DFT results

| compound | functional | remark | result |
|---|---|---|---|
| rhombohedral RbSmO2(0001) grown on monoclinic As2Te3(001) | r2SCAN+rVV10 | - | work of separation 0.304 J/m²; shortest distance across 3.50 Å; interface dipole -2.72 eV |
| cubic BaS(100) grown on TiO2(100) (P42/mnm) | r2SCAN+rVV10 | - | work of separation 0.572 J/m²; shortest distance across 2.67 Å; interface dipole -0.883 eV |
| I41/amd YSi2(103) on P-3m1 SiTe2(01-11) | r2SCAN+rVV10 | - | work of separation 0.852 J/m²; shortest distance across 2.34 Å; contact potential -0.507 eV |
| cubic HfN(100) grown on orthorhombic CaBr2(100) | r2SCAN+rVV10 | this method failed a lab check: work of separation | work of separation 0.473 J/m² |
| orthorhombic AlGaN2(100) [wurtzite (11-20)] grown on cubic LaN(100) | r2SCAN+rVV10 | - | work of separation 2.75 J/m²; shortest distance across 1.99 Å; interface dipole 2.59 eV |
| cubic TmIn3(111) grown on hexagonal Hf(0001) | r2SCAN+rVV10 | - | work of separation 3.02 J/m²; shortest distance across 3.09 Å; contact potential -0.477 eV |
| cubic Rh(110) grown on cubic CdTe(110) | r2SCAN+rVV10 | this method failed a lab check: work of separation | work of separation 2.31 J/m² |
| monoclinic Pb2O3(10-1) grown on orthorhombic MgB4(001) | r2SCAN+rVV10 | - | work of separation 3.80 J/m²; shortest distance across 1.40 Å; interface dipole 0.800 eV |